When a (001)-oriented LiCaSb surface (Pnma) (16.4 Å thick) is calculated with hybrid DFT (HSE06), the calculated Eg (direct) is 1.211 eV.

We ran DFT (PBEsol) on a neutral Al interstitial (Al(i)) in In5AlAs6 (P-1) (36-atom cell, chemical potentials of the pure elements) and found that its formation energy E_f is -0.3 eV.

We ran DFT (PBEsol) on a (0001)-oriented BaAu3Bi3 surface (P6_3/m) (7.2 Å thick) and found that its surface formation energy is 0.5 J m⁻².

When a (10-10)-oriented CdHgS2 surface (R-3m) (7.1 Å thick) is calculated with SG4, the EA is 4.5 eV.

We ran HSE06+D3 on a two-dimensional crystal of HgTeSe2 (C2/m) (thickness of 2 layers) and found that its cleaving energy is 0.4 J m⁻².

When the (11-20) surface of BaSrSeTe (R3m) (4.6 Å film) is calculated with DFT (PBEsol), the EA is 2.1 eV.

We ran HISS+SOC on a (001)-oriented CsAuSe3 surface (C2/c) (14.1 Å thick) and found that its calculated bandgap is 2.7 eV.

When a (110)-oriented SrTl surface (Pm-3m) (17.0 Å thick) is calculated with DFT (r2SCAN), the mean nearest-neighbour distance is 3.458 Å, the film thickness t from the outermost nuclear positions is 14.58 Å and the shortest interatomic contact is 3.418 Å.

We ran PET-OMat-S (machine-learned potential) on Co2NiGa3 (P4/mmm) and found that its volume is 12 Å³ per atom.

When CrGe2 (Pnma) is calculated with DFT (r2SCAN), the elastic-constant Debye temperature TD is 531.1 K.

We ran DFT (r2SCAN) on the neutral H interstitial (H(i)) in Cu8Sb (I4/mmm) (supercell size: 27 atoms, chemical potential limit: Cu-rich) and found that its formation energy E_f is 0.5 eV.

When substitutional Ta on the Ru site (Ta(Ru)) in RuAl2 (I4/mmm) (1 of 9 replaced) is calculated with SOGGA, the cell spin magnetic moment is 1.091 Bohr magnetons and the maximum local spin moment is 0.323 Bohr magnetons.